Relaxed structures from a DFT study of interstitial Cu at the Ga core of the 30° Shockley partial in GaP (F-43m)

They can include metastable forms and reference structures, such as a clean host or a free molecule. Learned potentials proposed many of the starting structures, and made any amorphous part.

The defect in the perfect supercell (CuGa288P288, charge -3), relaxed in r2SCAN:
577
Lattice="20.0321 -18.8864 0 20.0321 18.8864 0 0 0 15.4207" pbc="T T T"
P 15.57 -13.377 0.001
Ga 17.793 -12.59 0.003
Ga 24.478 -12.604 -0.001
P 17.795 -10.229 0.002
Ga 20.021 -9.445 0.001
P 22.263 -3.93 0.002
P 28.938 -3.926 0.001
P 35.619 -3.93 0.004
Ga 4.455 -3.147 -0.001
Ga 24.485 -3.124 0.007
Ga 31.163 -3.141 0.002
P 11.134 -0.79 0
P 17.81 -0.784 -0.001
P 24.482 -0.765 0.009
P 31.162 -0.779 0.003
P 37.84 -0.785 0.001
Ga 6.683 -0.004 -0.001
Ga 20.036 0.003 0
Ga 26.711 0.013 0.005
Ga 33.388 0.004 0.002
P 6.684 2.351 0.002
P 13.358 2.363 0
P 20.035 2.365 0.002
P 26.71 2.373 0.005
P 33.384 2.364 0.001
Ga 8.909 3.147 0.005
Ga 35.609 3.149 0
Ga 15.583 3.151 0.001
Ga 22.26 3.155 0.003
Ga 28.937 3.156 0.003
P 8.909 5.501 0.008
P 15.588 5.512 0.004
P 22.261 5.515 0.003
P 28.936 5.516 0.001
Ga 11.129 6.299 0.004
Ga 17.812 6.299 0.004
Ga 24.486 6.301 0.002
Ga 31.161 6.301 0
P 11.157 8.662 0.013
P 17.814 8.66 0.004
P 24.488 8.662 0.001
Ga 13.374 9.448 0.01
Ga 20.038 9.447 0.003
Ga 26.713 9.448 -0.001
P 13.364 11.811 0.003
P 20.037 11.807 0.003
P 26.714 11.808 -0.001
Ga 15.586 12.595 0.004
Ga 22.263 12.593 0.001
P 22.262 14.952 0
Ga 17.811 15.741 0.002
Ga 18.918 -15.736 1.925
P 18.914 -13.376 1.926
P 25.6 -13.377 1.926
Ga 14.461 -12.588 1.927
Ga 21.141 -12.588 1.925
P 14.464 -10.227 1.926
P 21.148 -10.227 1.923
P 27.824 -10.225 1.927
Ga 10.017 -9.439 1.925
Ga 16.689 -9.44 1.928
Ga 23.383 -9.446 1.917
P 10.02 -7.08 1.924
P 16.697 -7.079 1.925
P 23.378 -7.081 1.925
P 30.052 -7.077 1.928
Ga 12.247 -6.294 1.924
Ga 18.926 -6.294 1.923
Ga 25.604 -6.287 1.925
Ga 32.276 -6.293 1.929
P 5.569 -3.933 1.926
P 12.247 -3.935 1.924
P 18.923 -3.932 1.926
P 25.597 -3.923 1.931
P 32.276 -3.93 1.93
Ga 7.796 -3.148 1.926
Ga 14.472 -3.146 1.924
Ga 21.151 -3.146 1.927
Ga 27.825 -3.143 1.929
Ga 34.501 -3.145 1.93
P 1.116 -0.784 1.926
P 7.796 -0.791 1.927
P 14.472 -0.785 1.925
P 21.148 -0.783 1.93
P 27.823 -0.78 1.931
P 34.501 -0.784 1.929
Ga 3.342 0.004 1.924
Ga 10.021 -0.002 1.927
Ga 16.698 0.002 1.926
Ga 23.37 0.014 1.933
Ga 30.048 0.005 1.93
Ga 36.726 0.002 1.928
P 3.341 2.364 1.923
P 10.022 2.356 1.929
P 16.698 2.363 1.928
P 23.37 2.373 1.933
P 30.047 2.366 1.93
P 36.724 2.363 1.927
Ga 5.569 3.15 1.923
Ga 12.245 3.151 1.927
Ga 18.922 3.151 1.929
Ga 25.597 3.156 1.931
Ga 32.272 3.151 1.929
P 12.249 5.512 1.929
P 18.926 5.512 1.931
P 25.598 5.516 1.93
P 32.269 5.512 1.928
Ga 7.797 6.299 1.925
Ga 14.473 6.298 1.931
Ga 21.149 6.302 1.93
Ga 27.823 6.302 1.929
P 14.484 8.66 1.936
P 21.152 8.662 1.93
P 27.824 8.662 1.927
Ga 10.019 9.446 1.927
Ga 16.705 9.447 1.934
Ga 23.376 9.448 1.929
P 16.701 11.808 1.931
P 23.376 11.808 1.928
Ga 18.925 12.595 1.93
Ga 25.601 12.594 1.926
P 18.924 14.956 1.929
Ga 21.149 15.742 1.927
P 20.033 -16.523 3.852
Ga 22.26 -15.735 3.851
P 15.576 -13.375 3.852
P 22.258 -13.374 3.851
Ga 17.801 -12.588 3.851
Ga 24.489 -12.588 3.852
P 11.127 -10.227 3.853
P 17.808 -10.227 3.851
P 24.488 -10.227 3.853
Ga 13.351 -9.441 3.852
Ga 20.038 -9.442 3.851
Ga 26.718 -9.443 3.854
P 13.358 -7.08 3.852
P 20.037 -7.08 3.853
P 26.711 -7.077 3.856
Ga 8.909 -6.295 3.853
Ga 15.584 -6.292 3.852
Ga 22.267 -6.297 3.854
Ga 28.938 -6.294 3.857
P 8.909 -3.936 3.852
P 15.584 -3.932 3.853
P 22.262 -3.933 3.855
P 28.937 -3.93 3.858
P 35.616 -3.931 3.857
Ga 4.457 -3.144 3.853
Ga 11.135 -3.15 3.851
Ga 17.81 -3.146 3.853
Ga 24.487 -3.14 3.857
Ga 31.163 -3.146 3.858
P 4.455 -0.784 3.852
P 11.136 -0.791 3.852
P 17.809 -0.784 3.855
P 24.483 -0.777 3.858
P 31.162 -0.783 3.858
P 37.841 -0.784 3.855
Ga 0.003 0.003 3.853
Ga 6.682 0.002 3.852
Ga 13.358 0.002 3.853
Ga 20.035 0.003 3.856
Ga 26.711 0.006 3.858
Ga 33.388 0.002 3.856
P 6.681 2.361 3.852
P 13.36 2.363 3.854
P 20.035 2.365 3.857
P 26.709 2.367 3.858
P 33.386 2.364 3.855
Ga 35.611 3.15 3.854
Ga 8.906 3.151 3.853
Ga 15.584 3.15 3.856
Ga 22.258 3.159 3.858
Ga 28.935 3.152 3.857
P 8.905 5.512 3.854
P 15.589 5.511 3.857
P 22.261 5.518 3.858
P 28.933 5.513 3.856
Ga 11.131 6.3 3.855
Ga 17.813 6.299 3.858
Ga 24.487 6.303 3.857
Ga 31.158 6.299 3.854
P 11.134 8.661 3.857
P 17.82 8.659 3.858
P 24.488 8.662 3.856
Ga 13.359 9.447 3.858
Ga 20.042 9.448 3.858
Ga 26.713 9.448 3.855
P 13.359 11.808 3.858
P 20.039 11.808 3.857
P 26.714 11.807 3.854
Ga 15.585 12.594 3.858
Ga 22.264 12.595 3.856
P 22.263 14.955 3.854
Ga 17.81 15.741 3.856
Ga 18.918 -15.736 5.779
P 18.913 -13.376 5.777
P 25.6 -13.377 5.777
Ga 14.461 -12.588 5.777
Ga 21.14 -12.588 5.777
P 14.463 -10.227 5.777
P 21.148 -10.227 5.78
P 27.824 -10.226 5.782
Ga 10.017 -9.439 5.782
Ga 16.689 -9.44 5.775
Ga 23.382 -9.446 5.788
P 10.02 -7.08 5.781
P 16.697 -7.079 5.779
P 23.377 -7.081 5.784
P 30.051 -7.078 5.787
Ga 12.246 -6.294 5.779
Ga 18.926 -6.294 5.781
Ga 25.604 -6.288 5.787
Ga 32.276 -6.293 5.787
P 5.569 -3.933 5.78
P 12.247 -3.935 5.779
P 18.923 -3.932 5.781
P 25.597 -3.924 5.784
P 32.276 -3.93 5.787
Ga 7.795 -3.148 5.778
Ga 14.472 -3.146 5.78
Ga 21.15 -3.147 5.783
Ga 27.825 -3.143 5.787
Ga 34.501 -3.145 5.785
P 1.116 -0.784 5.781
P 7.796 -0.791 5.776
P 14.472 -0.785 5.781
P 21.148 -0.783 5.784
P 27.823 -0.78 5.785
P 34.501 -0.784 5.784
Ga 3.342 0.003 5.78
Ga 10.021 -0.003 5.777
Ga 16.698 0.002 5.783
Ga 23.37 0.013 5.782
Ga 30.048 0.005 5.785
Ga 36.726 0.002 5.782
P 3.34 2.363 5.78
P 10.022 2.356 5.776
P 16.698 2.363 5.784
P 23.371 2.373 5.784
P 30.047 2.366 5.784
P 36.724 2.363 5.78
Ga 5.569 3.15 5.78
Ga 12.245 3.151 5.781
Ga 18.922 3.151 5.785
Ga 25.597 3.156 5.784
Ga 32.272 3.151 5.782
P 12.248 5.512 5.782
P 18.925 5.512 5.786
P 25.598 5.516 5.785
P 32.269 5.512 5.78
Ga 7.796 6.298 5.782
Ga 14.473 6.298 5.783
Ga 21.149 6.302 5.786
Ga 27.823 6.302 5.783
P 14.483 8.66 5.78
P 21.152 8.662 5.786
P 27.824 8.662 5.782
Ga 10.019 9.446 5.786
Ga 16.705 9.447 5.783
Ga 23.376 9.448 5.784
P 16.701 11.808 5.785
P 23.376 11.808 5.783
Ga 18.925 12.595 5.784
Ga 25.601 12.594 5.781
P 18.924 14.955 5.783
Ga 21.149 15.742 5.782
P 20.029 -16.526 7.706
Ga 22.255 -15.739 7.708
P 15.57 -13.377 7.704
P 22.245 -13.378 7.704
Ga 17.792 -12.59 7.7
Ga 24.477 -12.605 7.704
P 11.131 -10.226 7.708
P 17.794 -10.228 7.7
P 24.495 -10.236 7.713
Ga 13.356 -9.44 7.707
Ga 20.02 -9.445 7.701
Ga 26.724 -9.426 7.716
P 13.359 -7.08 7.707
P 20.039 -7.081 7.707
P 26.711 -7.064 7.715
Ga 8.907 -6.293 7.708
Ga 15.585 -6.293 7.707
Ga 22.271 -6.296 7.717
Ga 28.941 -6.291 7.72
P 8.907 -3.933 7.708
P 15.585 -3.932 7.708
P 22.263 -3.93 7.71
P 28.938 -3.926 7.715
P 35.619 -3.93 7.711
Ga 4.455 -3.147 7.707
Ga 11.133 -3.149 7.705
Ga 17.812 -3.146 7.71
Ga 24.485 -3.124 7.707
Ga 31.163 -3.142 7.715
P 4.454 -0.789 7.706
P 11.134 -0.79 7.705
P 17.81 -0.784 7.711
P 24.482 -0.766 7.707
P 31.162 -0.78 7.713
P 37.84 -0.785 7.709
Ga 0.001 0 7.708
Ga 6.682 -0.005 7.704
Ga 13.357 0.002 7.708
Ga 20.036 0.002 7.712
Ga 26.712 0.012 7.711
Ga 33.388 0.004 7.711
P 6.683 2.35 7.702
P 13.358 2.363 7.709
P 20.035 2.364 7.713
P 26.711 2.373 7.711
P 33.384 2.364 7.709
Ga 8.908 3.146 7.7
Ga 35.609 3.149 7.707
Ga 15.583 3.151 7.711
Ga 22.26 3.155 7.713
Ga 28.937 3.156 7.711
P 8.908 5.5 7.7
P 15.588 5.511 7.71
P 22.261 5.515 7.714
P 28.936 5.516 7.71
Ga 11.128 6.299 7.707
Ga 17.812 6.299 7.712
Ga 24.487 6.301 7.713
Ga 31.161 6.301 7.709
P 11.157 8.662 7.701
P 17.814 8.66 7.713
P 24.488 8.661 7.712
Ga 13.373 9.447 7.705
Ga 20.038 9.447 7.713
Ga 26.713 9.448 7.71
P 13.363 11.81 7.714
P 20.037 11.807 7.712
P 26.714 11.807 7.709
Ga 15.586 12.595 7.712
Ga 22.263 12.593 7.71
P 22.262 14.952 7.708
Ga 17.811 15.741 7.71
Ga 18.91 -15.742 9.632
P 18.895 -13.381 9.626
P 25.563 -13.412 9.625
Ga 14.465 -12.586 9.634
Ga 21.114 -12.593 9.621
P 14.468 -10.226 9.634
P 21.127 -10.232 9.62
P 27.876 -10.169 9.61
Ga 10.018 -9.439 9.636
Ga 16.694 -9.441 9.634
Ga 23.359 -9.449 9.629
P 10.02 -7.079 9.635
P 16.699 -7.079 9.634
P 23.391 -7.081 9.637
Ga 12.246 -6.293 9.634
Ga 18.929 -6.296 9.636
Ga 25.618 -6.261 9.649
Ga 32.282 -6.279 9.641
P 5.568 -3.934 9.635
P 12.246 -3.933 9.634
P 18.926 -3.933 9.637
P 25.593 -3.899 9.628
P 32.285 -3.918 9.642
Ga 7.793 -3.146 9.635
Ga 14.472 -3.145 9.635
Ga 21.154 -3.147 9.639
Ga 27.825 -3.128 9.641
Ga 34.507 -3.14 9.639
P 1.108 -0.795 9.635
P 7.792 -0.787 9.635
P 14.471 -0.784 9.636
P 21.149 -0.783 9.64
P 27.826 -0.767 9.638
P 34.502 -0.779 9.639
Ga 3.334 -0.011 9.634
Ga 10.019 -0.003 9.63
Ga 16.697 0.002 9.638
Ga 23.373 0.01 9.64
Ga 30.052 0.013 9.639
Ga 36.725 0.002 9.636
P 3.326 2.343 9.635
P 10.02 2.352 9.627
P 16.696 2.364 9.639
P 23.372 2.371 9.641
P 30.05 2.373 9.639
P 36.718 2.361 9.634
Ga 5.553 3.128 9.621
Ga 12.242 3.151 9.635
Ga 18.922 3.151 9.64
Ga 25.599 3.156 9.64
Ga 32.275 3.156 9.637
P 12.251 5.512 9.632
P 18.923 5.512 9.641
P 25.599 5.516 9.64
P 32.272 5.515 9.636
Ga 7.79 6.301 9.647
Ga 14.473 6.3 9.636
Ga 21.148 6.301 9.641
Ga 27.824 6.302 9.639
P 14.478 8.661 9.64
P 21.15 8.661 9.641
P 27.825 8.662 9.638
Ga 16.7 9.446 9.64
Ga 23.375 9.448 9.639
Ga 10.059 9.469 9.625
P 16.699 11.806 9.64
P 23.375 11.807 9.638
Ga 18.922 12.591 9.639
Ga 25.6 12.594 9.636
P 18.92 14.95 9.639
Ga 21.145 15.734 9.636
P 30.064 -7.051 9.651
P 19.998 -16.557 11.562
Ga 22.217 -15.793 11.561
P 22.141 -13.452 11.561
P 15.576 -13.372 11.562
Ga 24.338 -12.683 11.563
Ga 17.8 -12.587 11.561
Ga 26.574 -11.187 11.564
P 24.348 -10.288 11.563
P 11.131 -10.225 11.563
P 17.806 -10.227 11.561
Ga 13.356 -9.44 11.562
Ga 20.037 -9.446 11.562
Cu 27.375 -9.01 11.565
P 13.359 -7.079 11.562
P 20.043 -7.082 11.563
P 26.738 -6.933 11.567
Ga 8.907 -6.293 11.563
Ga 15.586 -6.293 11.562
Ga 22.276 -6.301 11.564
Ga 28.944 -6.212 11.568
P 8.907 -3.933 11.562
P 15.585 -3.932 11.563
P 22.267 -3.934 11.566
P 28.971 -3.863 11.569
P 35.613 -3.935 11.568
Ga 4.455 -3.147 11.563
Ga 11.132 -3.145 11.562
Ga 17.812 -3.146 11.564
Ga 24.491 -3.134 11.568
Ga 31.187 -3.106 11.569
P 4.454 -0.789 11.562
P 11.131 -0.786 11.563
P 17.81 -0.784 11.565
P 24.485 -0.772 11.568
P 31.177 -0.753 11.568
P 37.827 -0.798 11.565
Ga 6.678 0.007 11.562
Ga 13.355 0.004 11.563
Ga 20.037 0.003 11.567
Ga 26.713 0.011 11.569
Ga 33.399 0.019 11.567
P 6.677 2.364 11.562
P 13.355 2.365 11.565
P 20.035 2.365 11.568
P 26.711 2.372 11.568
P 33.391 2.376 11.566
Ga 8.92 3.134 11.563
Ga 15.581 3.152 11.566
Ga 22.26 3.155 11.568
Ga 28.937 3.156 11.567
Ga 35.615 3.155 11.564
P 8.94 5.48 11.564
P 15.584 5.513 11.567
P 22.261 5.515 11.569
P 28.936 5.516 11.566
Ga 11.145 6.289 11.566
Ga 17.809 6.299 11.568
Ga 24.487 6.301 11.568
Ga 31.162 6.301 11.565
P 11.143 8.658 11.567
P 17.813 8.659 11.569
P 24.488 8.662 11.567
Ga 13.36 9.446 11.568
Ga 20.037 9.447 11.568
Ga 26.713 9.448 11.565
P 13.361 11.809 11.569
P 20.037 11.806 11.567
P 26.714 11.808 11.564
Ga 15.583 12.591 11.568
Ga 22.262 12.593 11.566
P 22.261 14.952 11.565
Ga 17.804 15.731 11.567
Ga 20.017 18.864 11.563
Ga 18.911 -15.742 13.493
P 18.895 -13.381 13.496
P 25.564 -13.412 13.499
Ga 14.465 -12.586 13.491
Ga 21.115 -12.593 13.501
P 14.468 -10.226 13.489
P 21.128 -10.232 13.502
P 27.877 -10.169 13.52
Ga 10.019 -9.439 13.491
Ga 16.694 -9.441 13.489
Ga 23.36 -9.448 13.496
P 10.02 -7.079 13.49
P 16.699 -7.079 13.489
P 23.391 -7.08 13.492
P 30.065 -7.052 13.485
Ga 12.246 -6.293 13.489
Ga 18.929 -6.297 13.489
Ga 25.617 -6.259 13.484
Ga 32.282 -6.279 13.496
P 5.568 -3.933 13.491
P 12.246 -3.933 13.489
P 18.926 -3.933 13.491
P 25.593 -3.898 13.508
P 32.286 -3.917 13.496
Ga 7.793 -3.146 13.489
Ga 14.472 -3.145 13.49
Ga 21.154 -3.147 13.492
Ga 27.825 -3.128 13.495
Ga 34.507 -3.14 13.497
P 1.108 -0.795 13.492
P 7.792 -0.787 13.489
P 14.471 -0.784 13.491
P 21.149 -0.783 13.495
P 27.826 -0.767 13.5
P 34.502 -0.779 13.495
Ga 3.334 -0.011 13.49
Ga 10.02 -0.003 13.494
Ga 16.697 0.002 13.492
Ga 23.373 0.01 13.496
Ga 30.052 0.013 13.497
Ga 36.726 0.002 13.494
P 3.325 2.343 13.488
P 10.02 2.352 13.498
P 16.696 2.364 13.493
P 23.372 2.371 13.497
P 30.05 2.373 13.496
P 36.719 2.362 13.493
Ga 5.553 3.128 13.503
Ga 12.242 3.151 13.494
Ga 18.922 3.151 13.495
Ga 25.598 3.156 13.496
Ga 32.275 3.156 13.494
P 12.252 5.512 13.5
P 18.923 5.512 13.496
P 25.599 5.516 13.495
P 32.273 5.516 13.493
Ga 7.789 6.3 13.481
Ga 14.473 6.3 13.499
Ga 21.147 6.301 13.496
Ga 27.824 6.302 13.494
P 14.478 8.661 13.497
P 21.15 8.661 13.496
P 27.825 8.662 13.493
Ga 16.7 9.446 13.497
Ga 23.375 9.448 13.494
Ga 10.06 9.47 13.508
P 16.699 11.807 13.497
P 23.375 11.807 13.494
Ga 18.922 12.592 13.495
Ga 25.6 12.594 13.492
P 18.92 14.95 13.495
Ga 21.145 15.734 13.493
P 20.029 -16.526 15.419
Ga 22.255 -15.739 15.415
P 22.246 -13.378 15.419
P 11.131 -10.225 15.419
P 24.495 -10.236 15.413
Ga 13.357 -9.44 15.417
Ga 26.724 -9.425 15.414
P 13.359 -7.079 15.417
P 20.039 -7.081 15.419
P 26.711 -7.064 15.419
Ga 8.907 -6.293 15.418
Ga 15.586 -6.293 15.417
Ga 22.271 -6.296 15.411
Ga 28.941 -6.291 15.415
P 8.907 -3.933 15.417
P 15.585 -3.932 15.417
Ga 11.133 -3.148 15.418
Ga 17.812 -3.146 15.418
P 4.454 -0.789 15.418
Ga 0.001 0 15.419
Ga 13.357 0.003 15.419
